DFT results

1. orthorhombic Mn2Fe3Al3 (space group Pmmm): DFT-PBEsol (remark: doubtful: it relaxed to a cell whose proportions differ from the given one's by over 8%) E_f -0.20 eV atom⁻¹
2. tetragonal CaCoPdGe2 (space group I-4m2): hybrid DFT (HSE06) E_f -0.62 eV atom⁻¹
3. tetragonal HfZrPt12In2 (space group I4/mmm): DFT (r2SCAN) E_f -0.82 eV atom⁻¹
4. monoclinic Hf2PtNiSi4 (space group Pm): PET-OMat-S (machine-learned potential) E_f -0.57 eV atom⁻¹
5. LiAl2IO6 (space group R3): DFT-PBEsol E_f -2.03 eV atom⁻¹
6. cubic ReNiSn (space group F-43m): DFT-PBEsol E_f 0.53 eV atom⁻¹
7. trigonal Ni2CuIn2 (space group P3m1): hybrid DFT (HSE06) E_f -0.09 eV atom⁻¹
8. trigonal Mg5ZnSe3Te3 (space group P3m1): DFT (r2SCAN) E_f -1.15 eV atom⁻¹
9. BeCdSe2 (space group I-42d): PET-MAD-S 1.6 (machine-learned potential) E_f -0.84 eV atom⁻¹
10. hexagonal YPd2Tl3 (space group P6/mmm): DFT (r2SCAN) E_f -0.18 eV atom⁻¹
11. HfTa2VC3 (space group R3m): DFT (r2SCAN) E_f -0.70 eV atom⁻¹
12. CaCrO2 (space group P4/mmm): DFT-PBEsol (remark: not the ground state) E_f -2.23 eV atom⁻¹
13. orthorhombic Sc5PBi4 (space group Immm): DFT (r2SCAN) E_f -0.97 eV atom⁻¹
14. trigonal Na2BePbP2 (space group P3m1): SevenNet-l3i5 (machine-learned potential) E_f -0.28 eV atom⁻¹
15. monoclinic Nb2CoNiSi4 (space group Pm): DFT-PBEsol E_f -0.57 eV atom⁻¹
16. monoclinic strontium orthogermanate (Sr2GeO4) (space group P21/c): SevenNet-0 (machine-learned potential) E_f -2.56 eV atom⁻¹
17. trigonal W2MoS2Se4 (space group P3m1): HSE06+D3(BJ) (remark: doubtful: it includes the strain energy of another functional's geometry) E_f -0.75 eV atom⁻¹
18. monoclinic TiAsTe4 (space group P2/m): DFT (r2SCAN) (remark: doubtful: it includes the strain energy of another functional's geometry) E_f -0.35 eV atom⁻¹
19. hexagonal CaSc2Zn6 (space group P6/mmm): MACE-MPA-0 (machine-learned potential) E_f -0.31 eV atom⁻¹
20. orthorhombic Cd3ZnS2Te2 (space group Pmm2): PET-MAD-S 1.6 (machine-learned potential) E_f -0.68 eV atom⁻¹
21. tetragonal BaSrCa2Sb2O (space group I4mm): SevenNet-l3i5 (machine-learned potential) E_f -1.66 eV atom⁻¹
22. WSnS2Se2 (space group R3m): DFT (LDA) (remark: doubtful: it includes the strain energy of another functional's geometry) E_f -0.36 eV atom⁻¹
23. tetragonal SrPbSn2O6 (space group P4/nbm): MACE-MPA-0 (machine-learned potential) E_f -1.96 eV atom⁻¹
24. trigonal W2HfS2Se4 (space group P3m1): HSE06+D3(BJ) (remark: doubtful: it includes the strain energy of another functional's geometry) E_f -0.85 eV atom⁻¹